stannite Cu2CdGeSe4 in I-42m by PET-MAD-S 1.6+D3(BJ) (machine-learned potential) -> ΔHf -0.40 eV atom⁻¹
intermetallic Mo3Co2Cu3 in R32, no. 155 by DFT-r2SCAN (remark: doubtful: a missing or small moment may come from starting with too little spin, or none) -> density of electronic states g(E) within roughly 0.2 eV on either side of the Fermi level 0.955 states/eV per atom
La2Hf2O5Se2 in I4/mmm, no. 139, +1.5% biaxial strain in (001), no Poisson relaxation by DFT-PBEsol -> mh* (harmonic average over directions) 0.558 mₑ, ⟨σ∥⟩ (tension positive) 4.297 GPa
BaPb2 in P6/mmm by WC -> density of electronic states g(E) within roughly 0.2 eV on either side of the Fermi level 0.629 states/eV per atom, average Fermi velocity 5.792 10⁵ m/s
nickel vanadium germanide (NiV2Ge2) in C2/m, no. 12 by SevenNet-l3i5 (machine-learned potential) -> Hill-averaged shear modulus GH 36.77 GPa, Young's modulus (Voigt–Reuss–Hill average) 101.8 GPa, Poisson's ratio (Hill) 0.385, longitudinal acoustic velocity (polycrystalline average) 5.155 km/s, S-wave velocity of the polycrystalline material 2.229 km/s, Debye temperature from elastic constants 313.1 K
cesium indium phosphide (CsIn2P) in I41/amd, no. 141 by DFT-PBEsol -> ΔHf 0.31 eV atom⁻¹
LaFeCN in P4/nmm, no. 129, at 10 GPa by DFT-PBEsol -> V/N 11.4 Å³ per atom
intermetallic CaMnAl6 in P4/mmm, no. 123 by DFT-r2SCAN (remark: doubtful) -> wavenumber of the lowest-lying optical phonon at the Brillouin zone centre (negative if imaginary) 112.4 cm⁻¹
barium ruthenium zinc oxide (Ba2RuZnO6) in Fm-3m, no. 225 by WC (remark: not the ground state) -> density of electronic states g(E) within roughly 0.2 eV on either side of the Fermi level 0.511 states/eV per atom, spin polarization near the Fermi level 90.71 %, max. atomic spin moment ms 0.921 Bohr magnetons
Tl2RhCl2Br4 in C2/m by N12 (remark: doubtful: it includes the strain energy of another functional's geometry) -> ΔHf -0.60 eV atom⁻¹
Cs3RbK2BiAs in P3m1, no. 156 by DFT-HSE06 -> calculated direct band gap 0.564 eV
strontium titanium aluminum oxide (Sr3TiAl2O9) in P-3m1, no. 164, uniaxial strain ε = +1% along [0001] by DFT-r2SCAN -> avg. transverse strain εT -0.234 %